DFT results

Task: estimate the GGA-PBEsol result for MoZr2TiSi8 [Amm2] (+3.6% shear strain between [100] and [001]).
Answer: DOS within ~0.4 eV of EF 0.452 states/eV per atom, strain energy per atom 6.178 meV/atom and shear stress 3.683 GPa

Q: What does RPBE give for GeSi₃C₃Sn [No. 156] (biaxially strained by +2% in the (0001) plane)?
A: The DOS within ~0.4 eV of EF is 0.117 states/eV per atom.

Q: What does PBE+D3(BJ) give for InSb (indium(III) antimonide) [No. 59]?
A: The DOS within ~0.4 eV of EF is 0.452 states/eV per atom.

Task: estimate the revPBE result for Ta₅MoC₃N₃ [No. 156] ([112̄0] axis strained uniaxially by -1%).
Answer: DOS within ~0.4 eV of EF 0.342 states/eV per atom

Task: estimate the GGA-PBEsol result for InAgO [Cmme].
Answer: DOS within ~0.4 eV of EF 0.132 states/eV per atom

Task: estimate the r²SCAN result for HfGeNb₂O₈ [No. 25].
Answer: DOS within ~0.4 eV of EF 0.417 states/eV per atom

Task: estimate the GGA-PBE result for ordered Ge₀.₅Si₃Sn₀.₅C₃ [No. 160] ([112̄0] axis strained uniaxially by -1%).
Answer: DOS within ~0.4 eV of EF 0.129 states/eV per atom, strain energy per atom 0.933 meV/atom and uniaxial stress (tension positive) -2.959 GPa

Task: estimate the GGA-PBEsol result for CoInCu [P3m1].
Answer: DOS within ~0.4 eV of EF 0.976 states/eV per atom and maximum spin magnetic moment on a single atom 1.350 Bohr magnetons

Task: estimate the optB88-vdW result for orthorhombic palladium disulfide [No. 61].
Answer: DOS within ~0.4 eV of EF 0.180 states/eV per atom

Q: What does TPSS give for ZrNb5CN5 [P3m1] (at 8 GPa)?
A: The DOS within ~0.4 eV of EF is 0.394 states/eV per atom.

Task: estimate the GGA-PBEsol result for ZrTa₈AlC₆ [No. 187] ((0001) in-plane biaxial strain of +1.6%, no out-of-plane cell relaxation).
Answer: DOS within ~0.4 eV of EF 0.411 states/eV per atom, strain energy per atom 12.27 meV/atom and mean in-plane stress σ∥ (positive = tensile) 9.184 GPa

Q: What does rev-vdW-DF2 give for SbB₅P₆ [No. 38] (same cell size and shape as AlB₅P₆)?
A: The DOS within ~0.4 eV of EF is 0.292 states/eV per atom.